Simulation summary

Mg2SnSiN4 (space group I-42m, no. 121) was studied in r²SCAN, where its C11 equals 228 GPa, its C12 equals 153 GPa, its C13 equals 118 GPa, its C33 equals 244 GPa, its C44 equals 118 GPa and its C66 equals 146 GPa.

Within r²SCAN, Ca3Cu4Zn2 (space group C2/m) is found to have a C44 of 31.7 GPa, a C55 of 14.9 GPa, a C66 of 18.7 GPa, a C15 of -5.0 GPa, a C25 of 9.0 GPa and a C35 of 1.8 GPa.

Within r²SCAN+U+rVV10, CoC2O4·4H2O (space group P-1, no. 2) is found to have a C24 of 23.9 GPa, a C25 of 18.0 GPa, a C26 of 12.7 GPa, a C34 of 19.5 GPa, a C35 of 12.3 GPa and a C36 of 8.7 GPa.

Within r²SCAN+rVV10, C10H11NO3S (space group P-1, no. 2) is found to have a C24 of 0.8 GPa, a C25 of 0.5 GPa, a C26 of -5.7 GPa, a C34 of -3.7 GPa, a C35 of 0.0 GPa and a C36 of -0.8 GPa.

Within r²SCAN, AlV3O9 (space group C2/c) is found to have a C46 of 2.1 GPa.

TiCo5 (space group Cmmm) was studied in r²SCAN, where its C11 equals 239 GPa, its C12 equals 164 GPa, its C13 equals 194 GPa, its C22 equals 269 GPa, its C23 equals 139 GPa and its C33 equals 246 GPa.

Within r²SCAN, Ca2ZnAsN (space group P21/m, no. 11) is found to have a C46 of 7.1 GPa.

TiVMo3 (space group Cmcm, no. 63) was studied in r²SCAN, where its C44 equals 19.9 GPa, its C55 equals 105 GPa and its C66 equals 51.3 GPa.

AgGaTeSe (space group I212121) was studied in r²SCAN+rVV10, where its C11 equals 65.8 GPa, its C12 equals 44.0 GPa, its C13 equals 44.9 GPa, its C22 equals 72.6 GPa, its C23 equals 46.7 GPa and its C33 equals 62.4 GPa.

Within r²SCAN+rVV10, La4GePTe2 (space group P2/m, no. 10) is found to have a C44 of 51.8 GPa, a C55 of 51.7 GPa, a C66 of 38.7 GPa, a C15 of -21.0 GPa, a C25 of 20.5 GPa and a C35 of -0.1 GPa.

Within r²SCAN, CaMgIn4S8 (space group R3m) is found to have a C11 of 101 GPa, a C12 of 57.0 GPa, a C13 of 47.5 GPa, a C33 of 96.4 GPa, a C44 of 14.6 GPa and a C14 of 10.2 GPa.

C12H8Eu2N4O14 (space group C2/c, no. 15) was studied in r²SCAN+rVV10, where its C44 equals 23.0 GPa, its C55 equals 10.5 GPa, its C66 equals 8.4 GPa, its C15 equals 9.6 GPa, its C25 equals 0.0 GPa and its C35 equals -2.5 GPa.